DFT results

The point defect Mg_i[0] in magnesium sulfide [P63mc] (64-atom simulation cell) was studied in DFT-PBEsol (remark: doubtful), where its net magnetic moment of the simulation cell (spin only) equals 0.222 μB and its maximum site-projected spin moment equals 0.038 μB. Within DFT-r2SCAN, the point defect Vac_C[0] in Ba2Li2CS [P-6m2] (24-atom simulation cell) (remark: doubtful: the moment doesn't fit the electron count, so bands are partly filled on this k-mesh) is found to have a net magnetic moment of the simulation cell (spin only) of 1.413 μB and a maximum site-projected spin moment of 0.026 μB. Within DFT-r2SCAN, the point defect Vac_Cd[0] (site 1 of 2) in MgCdZnO3 [P3m1] (36-atom simulation cell) is found to have a net magnetic moment of the simulation cell (spin only) of 2 μB and a maximum site-projected spin moment of 0.521 μB. Within r2SCAN+rVV10, the point defect Mn_Fe in FeAlO3 [R32] (substitution level 1/8) is found to have a net magnetic moment of the simulation cell (spin only) of 1 μB and a maximum site-projected spin moment of 3.781 μB. Within DFT-HSE06, the point defect Bi_Mo (site 1 of 3) in WMo3S2Se6 [Cm] (substitution level 1/6) (remark: doubtful) is found to have a net magnetic moment of the simulation cell (spin only) of 1 μB. Ga substituting for Hg in KHgAs [P63/mmc] (1 in 8) was studied in DFT-r2SCAN (remark: doubtful: the moment doesn't fit the electron count, so bands are partly filled on this k-mesh), where its net magnetic moment of the simulation cell (spin only) equals 0.556 μB and its maximum site-projected spin moment equals 0.050 μB. The point defect Ag_Si in β-cristobalite silica [I-42d] (substitution level 1/8) was studied in DFT-PBEsol, where its net magnetic moment of the simulation cell (spin only) equals 3 μB and its maximum site-projected spin moment equals 0.746 μB. Within DFT-r2SCAN, the point defect Fe_S[0] in szomolnokite (H2FeSO5) [C2/c] (36-atom simulation cell) (remark: not the ground state) is found to have a net magnetic moment of the simulation cell (spin only) of 24 μB and a maximum site-projected spin moment of 4.105 μB.